Simulation summary

clean Ir(111), surface Ir atom (bonded to 9 Ir, and to Si of the adsorbate; 0.1 Å above the adsorbate-free surface's top heavy atom) beside reacted SiMe2Cl2 (split into C2H6ClSi (on Ir) and Cl (on Ir)), coverage 0.98 × 10¹⁴ cm⁻² by RPBE ΔSCF on r2SCAN+rVV10 geometries (remark: its lab check passed, but had no case like this; other products may be lower) => BE(Ir 4f7/2) relative to the Fermi edge with single-line experimental calibration 60.48 eV, Ir 4f7/2 chemical shift referenced to the substrate's own Ir 4f7/2 line -0.33 eV